First-principles data

r2SCAN gives InZnAgS3 (P1) an average volume per atom of 22.8 Å3/atom.